Computed values

| crystal | space group | case | functional | remark | γ<sub>surf</sub> [J/m2] |
|---|---|---|---|---|---|
| HfTaSi4 | Pmma | (100) surface, 5.4 Å film | DFT (LDA) | - | 1.8 |
| B<sub>4</sub>N<sub>2</sub>AsP(11-20) surface | #160 | 7.4 Å thick | DFT-PBE | - | -0.1 |
| PdNi | Pmmn | (100) surface, 5.4 Å film | DFT-PBE | - | 1.8 |
| β-NaFeO2-type zinc germanium nitride(100) surface | - | 5.5 Å thick | PET-OMAD-S (machine-learned potential) | - | 1.5 |
| CsCl-type CsH | Pm-3m | (110) surface, 5.4 Å film | DFT-PBE | - | 0.1 |
| tantalum niobium nitride (TaNb<sub>3</sub>N<sub>4</sub>) | #187 | (11-20)-oriented surface, 7.4 Å thick | DFT-PBE | doubtful: it includes the strain energy of another functional's geometry | 2.7 |
| Ge<sub>6</sub>SiC(11-20) surface | #156 | 5.7 Å thick | DFT (r2SCAN) | doubtful: it includes the strain energy of another functional's geometry | 0.9 |
| rock-salt InN | Fm-3m | (001) surface, 13.9 Å film | DFT-PBE | doubtful: it includes the strain energy of another functional's geometry | 0.7 |
| HfSiS | P4/nmm | (100) surface, 8.8 Å film | RPBE | doubtful: it includes the strain energy of another functional's geometry | 1.4 |
| wurtzite aluminum nitride(10-10) surface | - | 8.1 Å thick | PBE+D2 | doubtful: it includes the strain energy of another functional's geometry | 2.5 |
| manganese niobium phosphide (MnNbP<sub>2</sub>) | #164 | (10-10)-oriented surface, 11.5 Å thick | MACE-MPA-0 (machine-learned potential) | - | 1.3 |
| KZnBi | P4/nmm | (100) surface, 7.1 Å film | DFT-PBEsol | - | 0.3 |